The reaction Al(acac)* + 2 F* → Al vacancy + AlF2(acac)(g) at a top Al atom (originally bonded to 6 F) on α-AlF3(01-12) at the hexacoordinated surface site (1.92 nm^2 surface supercell) was studied in HSE06-D3(BJ)//r2SCAN+rVV10 (remark: not checked against measurements), where its energy to desorb the etch product equals 5.33 eV.